First-principles data

Q: What does PBEsol ΔSCF on r2SCAN+rVV10 geometries give for a surface Si atom (bonded to 3 Si, and to Cl of the adsorbate; 1.2 Å below the adsorbate-free surface's top heavy atom) beside reacted HfCl4 (split into Cl3Hf (on Si) and Cl (on Si)) on bare Si(111), with adatoms and rest atoms (2×2) (adsorption density 0.65 nm⁻²) (remark: its lab check passed, but had no case like this; the real surface's full reconstruction is left out; other products may be lower)?
A: The Si 2p3/2 core-electron binding energy (CEBE) from the adsorbate-free substrate's vacuum level on a scale anchored to one measured line is 105.05 eV and the Si 2p3/2 BE shift from the substrate signal is 0.82 eV.

Q: What does PBEsol ΔSCF on r2SCAN+rVV10 geometries give for a surface Si atom (bonded to 3 O, and to O of the adsorbate; 0.9 Å below the adsorbate-free surface's top heavy atom) beside reacted H2O (split into OH (on Si) and H (on O)) on dehydrated a-SiO$_2$ (strained, exposed Si sites, 1.4 free OH nm⁻²) (adsorption density 0.69 nm⁻²) (remark: its lab check passed, but had no case like this; one small patch, and a learned potential made the glass; the surface is metastable, as it has a lower form; other products may be lower)?
A: The Si 2p3/2 core-electron binding energy (CEBE) from the adsorbate-free substrate's vacuum level on a scale anchored to one measured line is 108.79 eV and the Si 2p3/2 BE shift from the substrate signal is 0.22 eV.

Task: estimate the r2SCAN ΔSCF on r2SCAN+rVV10 geometries result for a surface Si atom (bonded to 4 Ni and Si, and to C of the adsorbate; 0.1 Å below the adsorbate-free surface's top heavy atom) beside intact adsorbed W(CO)6 on clean NiSi(010) surface (indexed in Pnma with b as the shortest axis) (adsorption density 0.89 nm⁻²) (remark: its lab check passed, but had no case like this; the thin slab distorts; the surface is metastable, as it has a lower form; a bond of the surface opens).
Answer: Si 2p3/2 core-level binding energy (CLBE, Fermi-level reference, aligned to one measured peak) 99.38 eV, Si 2p3/2 BE shift from the substrate signal -0.19 eV, initial-state part of BE(Si 2p3/2) − BE(substrate Si 2p3/2) -0.35 eV and final-state (screening) contribution to the Si 2p3/2 binding energy shift from the substrate line 0.16 eV

Task: estimate the RPBE ΔSCF on r2SCAN+rVV10 geometries result for a surface Si atom (bonded to 3 Co and 2 Si, and to O of the adsorbate; level with the adsorbate-free surface's top heavy atom) beside reacted CF3COOH (split into OH (on Co and Si) and C2F3O (on Co and Si)) on CoSi$_2$(111) (bare, Si-Co-Si termination) (adsorption density 0.91 nm⁻²) (remark: its lab check passed, but had no case like this; other products may be lower).
Answer: Si 2p3/2 core-level binding energy (CLBE, Fermi-level reference, aligned to one measured peak) 99.86 eV and Si 2p3/2 BE shift from the substrate signal 0.36 eV